* ZnRu(NH3)4(NO)(OH)Cl4 in Cmc2_1: r2SCAN+rVV10 average volume of zinc atoms by Bader partitioning 12.1 Å^3, average volume of ruthenium atoms by Bader partitioning 11.7 Å^3, average volume of oxygen atoms by Bader partitioning 16.0 Å^3, average volume of nitrogen atoms by Bader partitioning 13.3 Å^3, average volume of hydrogen atoms by Bader partitioning 3.1 Å^3, average volume of chlorine atoms by Bader partitioning 31.9 Å^3
* Ti6MoAl in R-3m: r2SCAN average volume of titanium atoms by Bader partitioning 13.9 Å^3, average volume of molybdenum atoms by Bader partitioning 27.7 Å^3, average volume of aluminum atoms by Bader partitioning 23.9 Å^3
* MgNi2RhC in P4/mmm: r2SCAN average volume of magnesium atoms by Bader partitioning 5.4 Å^3, average volume of nickel atoms by Bader partitioning 13.1 Å^3, average volume of rhodium atoms by Bader partitioning 18.6 Å^3, average volume of carbon atoms by Bader partitioning 8.0 Å^3
* LaAg2O4 in I4_1/a: r2SCAN average volume of lanthanum atoms by Bader partitioning 17.7 Å^3, average volume of silver atoms by Bader partitioning 14.7 Å^3, average volume of oxygen atoms by Bader partitioning 12.4 Å^3
* C9H13ClN2O2 in P-1: r2SCAN+rVV10 average volume of carbon atoms by Bader partitioning 10.1 Å^3, average volume of hydrogen atoms by Bader partitioning 4.3 Å^3, average volume of oxygen atoms by Bader partitioning 19.1 Å^3, average volume of nitrogen atoms by Bader partitioning 14.7 Å^3, average volume of chlorine atoms by Bader partitioning 34.7 Å^3
* LaAg7Zn5 in Imm2: r2SCAN average volume of lanthanum atoms by Bader partitioning 21.9 Å^3, average volume of silver atoms by Bader partitioning 19.0 Å^3, average volume of zinc atoms by Bader partitioning 14.5 Å^3
* CoCu in R-3m: r2SCAN average volume of cobalt atoms by Bader partitioning 11.0 Å^3, average volume of copper atoms by Bader partitioning 11.3 Å^3
* C9H22ClNO6 in P-1: r2SCAN+rVV10 average volume of carbon atoms by Bader partitioning 6.9 Å^3, average volume of hydrogen atoms by Bader partitioning 4.4 Å^3, average volume of oxygen atoms by Bader partitioning 15.4 Å^3, average volume of nitrogen atoms by Bader partitioning 8.2 Å^3, average volume of chlorine atoms by Bader partitioning 33.1 Å^3
* Nb2Mn3Pt4 in C2/m: r2SCAN average volume of niobium atoms by Bader partitioning 13.4 Å^3, average volume of manganese atoms by Bader partitioning 11.3 Å^3, average volume of platinum atoms by Bader partitioning 19.4 Å^3
* CaBr2·2H2O in C2/m: r2SCAN+rVV10 average volume of calcium atoms by Bader partitioning 13.0 Å^3, average volume of oxygen atoms by Bader partitioning 21.1 Å^3, average volume of hydrogen atoms by Bader partitioning 2.4 Å^3, average volume of bromine atoms by Bader partitioning 41.4 Å^3
* Zr2ZnGa3 in Fmmm: r2SCAN average volume of zirconium atoms by Bader partitioning 15.6 Å^3, average volume of zinc atoms by Bader partitioning 16.3 Å^3, average volume of gallium atoms by Bader partitioning 18.6 Å^3
* Sr2Cu2AsP in P-6m2: r2SCAN average volume of strontium atoms by Bader partitioning 18.5 Å^3, average volume of copper atoms by Bader partitioning 17.6 Å^3, average volume of arsenic atoms by Bader partitioning 29.0 Å^3, average volume of phosphorus atoms by Bader partitioning 27.9 Å^3
* Y2CoNi3 in R-3m: r2SCAN average volume of yttrium atoms by Bader partitioning 14.5 Å^3, average volume of nickel atoms by Bader partitioning 15.6 Å^3, average volume of cobalt atoms by Bader partitioning 15.4 Å^3
* CaAg3Sb2 in Immm: r2SCAN average volume of calcium atoms by Bader partitioning 14.5 Å^3, average volume of silver atoms by Bader partitioning 22.3 Å^3, average volume of antimony atoms by Bader partitioning 30.0 Å^3
* Cd(HF2)2 in Fddd: r2SCAN average volume of cadmium atoms by Bader partitioning 13.3 Å^3, average volume of hydrogen atoms by Bader partitioning 0.8 Å^3, average volume of fluorine atoms by Bader partitioning 14.1 Å^3
* CsKPoO3 in P-3m1: r2SCAN average volume of cesium atoms by Bader partitioning 35.1 Å^3, average volume of potassium atoms by Bader partitioning 19.7 Å^3, average volume of polonium atoms by Bader partitioning 27.1 Å^3, average volume of oxygen atoms by Bader partitioning 19.3 Å^3
* Pb2HgSnBr8 in P2/m: r2SCAN+rVV10 average volume of lead atoms by Bader partitioning 25.2 Å^3, average volume of mercury atoms by Bader partitioning 21.3 Å^3, average volume of tin atoms by Bader partitioning 23.9 Å^3, average volume of bromine atoms by Bader partitioning 38.5 Å^3
* Fr2K5O2Br3 in I4/mmm: r2SCAN+rVV10 average volume of francium atoms by Bader partitioning 45.8 Å^3, average volume of potassium atoms by Bader partitioning 21.5 Å^3, average volume of oxygen atoms by Bader partitioning 20.2 Å^3, average volume of bromine atoms by Bader partitioning 45.9 Å^3
* C18H26Cl2N2 in P-1: r2SCAN+rVV10 average volume of carbon atoms by Bader partitioning 9.4 Å^3, average volume of hydrogen atoms by Bader partitioning 6.1 Å^3, average volume of nitrogen atoms by Bader partitioning 13.6 Å^3, average volume of chlorine atoms by Bader partitioning 35.9 Å^3
* ScNiIn in P-62m: r2SCAN average volume of scandium atoms by Bader partitioning 11.6 Å^3, average volume of nickel atoms by Bader partitioning 19.2 Å^3, average volume of indium atoms by Bader partitioning 22.2 Å^3
* BaScPd2 in P4/mmm: r2SCAN average volume of barium atoms by Bader partitioning 25.5 Å^3, average volume of scandium atoms by Bader partitioning 11.2 Å^3, average volume of palladium atoms by Bader partitioning 26.9 Å^3
* Ca3Pd3Sn8 in C2/m: r2SCAN average volume of calcium atoms by Bader partitioning 14.9 Å^3, average volume of palladium atoms by Bader partitioning 23.6 Å^3, average volume of tin atoms by Bader partitioning 27.5 Å^3
* Sr6Sn2NF in Fm-3m: r2SCAN+rVV10 average volume of strontium atoms by Bader partitioning 21.0 Å^3, average volume of tin atoms by Bader partitioning 59.9 Å^3, average volume of nitrogen atoms by Bader partitioning 18.8 Å^3, average volume of fluorine atoms by Bader partitioning 15.1 Å^3
* V3CrCo12 in P4/mmm: r2SCAN average volume of vanadium atoms by Bader partitioning 9.0 Å^3, average volume of chromium atoms by Bader partitioning 9.6 Å^3, average volume of cobalt atoms by Bader partitioning 11.4 Å^3